DFT results

Ga on Hf's site next to Sc on Hf's site in HfZrO4 in Pc (polar orthorhombic phase, Hf and Zr in alternate (001) planes, charge -1, spin 1/2, about C1 symmetry) was studied in HSE06 (remark: this charge is never the stable one), where its total net spin on gallium atoms equals -0.01 electrons, its total net spin on hafnium atoms equals 0.00 electrons, its total net spin on oxygen atoms equals 1.03 electrons, its total net spin on scandium atoms equals -0.01 electrons and its total net spin on zirconium atoms equals -0.01 electrons.

Within r2SCAN on HSE06 geometries, rhodium substituting for gallium (RhGa) in monoclinic gallia (charge +2, spin 1, on the Ga site with 6 O at a mean 2.00 Å, about Cs symmetry) is found to have a total net spin on gallium atoms of 0.00 electrons, a total net spin on oxygen atoms of 1.00 electrons and a total net spin on rhodium atoms of 0.99 electrons.

Interstitial Pt in wurtzite GaN in P63mc (charge +3, spin 1/2, about C1 symmetry) was studied in HSE06 (remark: this charge is never the stable one), where its total net spin on gallium atoms equals 0.03 electrons, its total net spin on nitrogen atoms equals 0.50 electrons and its total net spin on platinum atoms equals 0.47 electrons.

Ga on Zr's site next to Ge on Zr's site in monoclinic ZrO2 in P21/c (charge 0, spin 1/2, about C1 symmetry) was studied in r2SCAN on HSE06 geometries (remark: a lower, rearranged state exists), where its total net spin on gallium atoms equals -0.01 electrons, its total net spin on germanium atoms equals -0.01 electrons, its total net spin on oxygen atoms equals 1.02 electrons and its total net spin on zirconium atoms equals -0.01 electrons.

Within DD-PBE0 on HSE06 geometries, a vacancy–gallium defect pair (VO–GaMg) in magnesia (MgO) (spin-1/2 center with net charge 0 and nearly C4v symmetry) is found to have a total net spin on gallium atoms of 0.24 electrons, a total net spin on magnesium atoms of 0.42 electrons and a total net spin on oxygen atoms of 0.34 electrons.

Zirconium substituting for gallium (ZrGa) in gallium(III) phosphide (GaP) (S = 1 center with charge -1, pseudo-Td symmetry) was studied in r2SCAN on HSE06 geometries, where its total net spin on gallium atoms equals 0.40 electrons, its total net spin on phosphorus atoms equals 0.54 electrons and its total net spin on zirconium atoms equals 1.06 electrons.

Rhenium substituting for gallium (ReGa) in IGZO (InGaZnO4) in P2/m, No. 10 (Ga/Zn order: rows, defect charge: +2, spin S: 1, approx. point group: Cs) was studied in DD-PBE0 on HSE06 geometries, where its total net spin on gallium atoms equals 0.01 electrons, its total net spin on indium atoms equals 0.01 electrons, its total net spin on oxygen atoms equals 0.53 electrons, its total net spin on rhenium atoms equals 1.43 electrons and its total net spin on zinc atoms equals 0.01 electrons.